Calculated properties

Within PBEsol+D3(BJ), Ga2AlP3 in Cm (Cm order with 50% unlike pairs) is found to have a calculated band gap of 1.46 eV.
tetragonal In4Ti5 in I4/mmm was studied in SCAN+rVV10 (remark: doubtful: it includes the strain energy of another functional's geometry), where its energy of formation equals -0.23 eV/atom.
monoclinic HgPb5Se6 in C2/m (biaxial ε_∥ = +0.75%, (001) plane) was studied in GFN1-xTB (tight binding), where its energy relative to the unstrained cell equals 0.787 meV/atom and its mean in-plane stress, positive in tension equals 0.668 GPa.
Within mBEEF, cubic perovskite VPbO3 is found to have a net moment of 0.20 μB/atom.
rhombohedral BiCaSeS in R3m was studied in WC, where its density of states within about 0.2 eV of the Fermi level equals 0.577 states/eV per atom and its mean Fermi velocity equals 4.154 10⁵ m/s.
monoclinic Ni4Hf8As3P in Cm ((001) in-plane biaxial strain of +1.5%, no out-of-plane cell relaxation) was studied in r2SCAN meta-GGA, where its density of states within about 0.4 eV of the Fermi level equals 0.607 states/eV per atom, its energy relative to the unstrained cell equals 9.285 meV/atom and its mean in-plane stress, positive in tension equals 5.614 GPa.
Within GGA-PBEsol, Mn3Ni7 in C2/m (remark: not the ground state) is found to have a density of states within about 0.2 eV of the Fermi level of 1.186 states/eV per atom, a spin polarisation near the Fermi level of 19.92 % and a largest spin moment on one atom of 3.103 μB.
B20 manganese monosilicide was studied in PBEsol+DMFT, where its largest lasting moment of a d shell in the paramagnet equals 0.793 μB, its largest instantaneous moment of a d shell equals 2.033 μB and its mass enhancement of the quasiparticles equals 1.982.